When SiF2I2 adsorbed on Si-terminated CoSi2(111) is calculated with r2SCAN+rVV10//rev-vdW-DF2 (remark: the same calculation in rev-vdW-DF2 missed its lab check), the E_ads (negative if bound) is -0.50 eV and the formation energy relative to HF(g), SiH₄(g), HI(g) and H₂(g) is -4.49 eV.